First-principles data

compound, symmetry, experiment, functional, remark, result
GaAs grown at 600 °C (anion share 0.5) with Mg at a doping level of 10^17.4 cm⁻³, -, -, VASP (PBEsol), an upper limit, log10 of the compensating charge per cm³ 12
ScNiP, P6_3/mmc, -, r²SCAN, -, volume 14.7 Å³/atom
Ba2Y2Cu13, R-3m, -, r²SCAN, -, energy of formation -0.10 eV/atom
Hf2RhAl3, R-3m, -, r2SCAN+rVV10, -, calculated band gap 0.00 eV
SrTiTeO6, P312, -, r2SCAN+rVV10, -, volume 13.8 Å³/atom
As2O3, P6/mmm, "As2O3 (phase not stated): density 3870 kg/m³, or 3.87 g/cm³", vdW-DF3-opt2, -, density 2.83 g/cm³
PbMg(CO3)2, R-3, -, r²SCAN, -, volume 11.6 Å³/atom
YGeCl5(012) surface, P2_1/m, -, r2SCAN+D4, -, surface energy 0.18 J/m2
ZnSe grown at 1000 °C (anion share 1) with Li at a doping level of 10^18 cm⁻³, -, -, VASP (PBEsol with hybrid band edges), -, log10 of the holes per cm³ 17.13; supersaturation -0.624 eV
"Al2In2AsSb3 on Ga3InSb4 at −2.2% strain, cation first", -, -, GGA-PBEsol, -, size of the barrier's strain 2.36 %
"Si: silicon with 2 Sn added and 3 Si removed, structure 5fcc56", -, -, our DFT code (PBEsol), -, energy from the start 0.14 eV
"crystal of ZnO with lithium doping of 10^20.7 per cm³, thermally annealed at 400 °C following 400 °C growth at anion share 0.98 under hydrogen at 10^0 bar", -, -, HSE (33% exact exchange) defect energies in mass-action equations, "hydrogen from H2 or its compound with the anion, whichever gives it the lower chemical potential", Fermi level at 300 K 0.439 eV; log10 of the solubility per cm³ 17.24; supersaturation 0.264 eV